DFT-LDA predicts that the Ag-Cu-Sn compound Ag$_{2}$CuSn (P$\bar{6}$m2) (remark: doubtful) has a D(E) averaged from about 0.2 eV below to about 0.2 eV above E$_{F}$ of 0.309 states/eV per atom. GW (G0W0@PBE) predicts that the thallium bismuth sulfide TlBiS$_{2}$ (R$\bar{3}$m) has a calculated band gap E$_{g}$ of 0.55 eV. In the lab, it shows a band gap of 0.4 eV. DFT-LDA predicts that the magnesium zinc zirconium oxide MgZnZr$_{4}$O$_{10}$ (Amm2) has an orientationally averaged effective hole mass (harmonic average) of 3.193 m0. DFT (PBEsol) gives TaNb$_{3}$As$_{2}$P$_{2}$ (Pmm2) (under biaxial strain of -3.6% in the (001) plane) (remark: doubtful) a D(E) averaged from about 0.2 eV below to about 0.2 eV above E$_{F}$ of 0.165 states/eV per atom. r²SCAN+rVV10 predicts that the tungsten molybdenum oxide WMo$_{3}$O$_{8}$ (Pmm2) has an effective mass of electrons of 0.63 m0. MACE-MPA-0 (machine-learned potential) gives the Ti-Nb-Ru compound Ti$_{3}$Nb$_{2}$Ru$_{5}$ (P2/m) (uniaxially strained by +1.6% along [100], zero transverse strain) a total energy per atom referenced to zero strain of 3.632 meV/atom and a uniaxial normal stress (compression negative) of 4.688 GPa. GLLB-SC gives GeSi$_{5}$N$_{8}$ (I$\bar{4}$) a calculated band gap E$_{g}$ of 5.57 eV. DFT (PBEsol) predicts that Fe3PtNi8 (Pmmm) (+3% biaxial strain in the (100) plane) has a cell parameter a of 3.412 Å, a cell parameter along the b axis of 3.648 Å, a lattice parameter c of 10.90 Å, a crystallographic density D$_{x}$ of 10.18 g/cc, a mean distance to the closest neighbouring atom of 2.464 Å and a shortest Ni nearest-neighbour distance of 2.454 Å. PBE+D3(BJ) predicts that Mo$_{4}$S$_{7}$Se (Pm) (uniaxial [010] strain of +1.5%) has a longest Se–neighbour distance in the first coordination sphere of 2.527 Å and a ⟨ε$_{⊥}$⟩ of -0.280 %. DFT (PBE) predicts that tetragonal perovskite PbTiO$_{3}$ (under biaxial strain of -0.5% in the (001) plane) has a total energy per atom referenced to zero strain of 0.343 meV/atom and an average in-plane stress (tensile positive) of -0.805 GPa. DFT (PBE) predicts that the Y-Nb-Pt-Zn compound YNbPtZn (Pm) has a cell parameter a of 3.413 Å, a cell parameter along the b axis of 4.457 Å, a lattice parameter c of 5.247 Å, a crystallographic density D$_{x}$ of 9.394 g/cc, a mean distance to the closest neighbouring atom of 2.699 Å and an angle between the a and c axes of the conventional cell of 101.6 deg. PBE+D3(BJ) predicts that HfSnS4 (P-3m1) (+2.4% biaxial strain in the (0001) plane) has an ε$_{s}$ of 23.5.